Calculated properties

near-interfacial N-on-O defect (H added) in Al<sub>2</sub>O<sub>3</sub> (amorphous) on In<sub>2</sub>O<sub>3</sub>(001) (bixbyite), 2.5 Å away from interface 1, within the bixbyite In<sub>2</sub>O<sub>3</sub> | HISS (remark: one site in one model; a metastable level in HSE06; the passivant doesn't stay bonded at the defect; includes a wider rearrangement of the stack; an unsure charge correction; its depth differs with its charge; the same calculation in HSE06 missed its lab check) | thermodynamic charge transition level ε(+5/+4) above the valence-band maximum of bixbyite In<sub>2</sub>O<sub>3</sub>: 2.73 eV